* CsCdAsO4 (P21/m): Meep, on r²SCAN with the gap of HSE06 polarization contrast ratio of the wire grid at a wavelength of 193 nm 7.1 dB, wire grid polariser transmission at 193 nm 62 %
* Sn2PtMg (Cmcm): Meep, on r²SCAN polarization contrast ratio of the wire grid at a wavelength of 193 nm 13.6 dB, wire grid polariser transmission at 193 nm 29 %
* Sc4Bi3Te (Cmmm): Meep, on r²SCAN polarization contrast ratio of the wire grid at a wavelength of 193 nm 18.5 dB, wire grid polariser transmission at 193 nm 28 %
* Cd2Hg2MgTe5 (I-4m2): Meep, on r²SCAN with the gap of HSE06 polarization contrast ratio of the wire grid at a wavelength of 193 nm 25.0 dB, wire grid polariser transmission at 193 nm 29 %
* NbBiBa2O6 (R-3), gap: HSE06, wavelength: 193, period: 100, width: 30, height: 150: an index that was given by hand (remark: with an index that was given by hand) polarization contrast ratio of the wire grid at a wavelength of 193 nm 28.4 dB, wire grid polariser transmission at 193 nm 31 %, n_film(193 nm) 2.81, k_film(193 nm) 2.49
* MgCd2ZnTe4 (I-4): Meep, on r²SCAN with the gap of HSE06 polarization contrast ratio of the wire grid at a wavelength of 193 nm 25.1 dB, wire grid polariser transmission at 193 nm 29 %
* 3C-SiC (F-43m), gap: G0W0, wavelength: 193, period: 100, width: 30, height: 150: Meep, on r²SCAN with the gap of G0W0 from r²SCAN polarization contrast ratio of the wire grid at a wavelength of 193 nm 3.5 dB, wire grid polariser transmission at 193 nm 3 %
* Y5Mo2O12 (C2/m): Meep, on r²SCAN with the gap of HSE06 polarization contrast ratio of the wire grid at a wavelength of 193 nm 12.3 dB, wire grid polariser transmission at 193 nm 50 %
* Ga2Ca3O6 (P21): Meep, on r²SCAN with the gap of HSE06 polarization contrast ratio of the wire grid at a wavelength of 193 nm 7.3 dB, wire grid polariser transmission at 193 nm 63 %
* Au3Si (I4/mmm): Meep, on r²SCAN polarization contrast ratio of the wire grid at a wavelength of 193 nm 17.0 dB, wire grid polariser transmission at 193 nm 27 %
* GaNdSb2 (I-42d): Meep, on r²SCAN+rVV10 polarization contrast ratio of the wire grid at a wavelength of 193 nm 12.6 dB, wire grid polariser transmission at 193 nm 30 %
* Ni2SiO4 (Fd-3m): Meep, on r²SCAN+U with the gap of HSE06 polarization contrast ratio of the wire grid at a wavelength of 193 nm 13.7 dB, wire grid polariser transmission at 193 nm 47 %
* stoiberite (V2Cu5O10), gap: own, wavelength: 193, period: 100, width: 30, height: 150: Meep, on r²SCAN+U polarization contrast ratio of the wire grid at a wavelength of 193 nm 16.3 dB, wire grid polariser transmission at 193 nm 28 %
* ordered Ga0.5Al0.5Sb (P-4m2): Meep, on r²SCAN+rVV10 with the gap of HSE06 polarization contrast ratio of the wire grid at a wavelength of 193 nm 14.2 dB, wire grid polariser transmission at 193 nm 33 %